Calculated properties

formula, space group, functional, ΔHf [eV atom⁻¹]
Li2RbPS4, I-42m, PET-OMat-S (machine-learned potential), -0.97